We ran PET-MAD-S 1.6 (machine-learned potential) on In2B3P4Sb [Cm] and found that its Voigt–Reuss–Hill shear modulus is 57.48 GPa, its polycrystalline Young's modulus (Hill) is 144.2 GPa, its Hill-averaged Poisson ratio is 0.255, its aggregate compressional wave velocity V_P is 6.032 km s⁻¹, its v_t (polycrystal) is 3.461 km s⁻¹ and its Debye temperature Θ_D from the average sound velocity is 440.3 K.
We ran PET-MAD-S 1.6 (machine-learned potential) on CdHg3BeSe5 [Imm2] and found that its Voigt–Reuss–Hill shear modulus is 18.16 GPa, its polycrystalline Young's modulus (Hill) is 48.78 GPa, its Hill-averaged Poisson ratio is 0.343, its aggregate compressional wave velocity V_P is 3.303 km s⁻¹, its v_t (polycrystal) is 1.614 km s⁻¹ and its Debye temperature Θ_D from the average sound velocity is 180.7 K.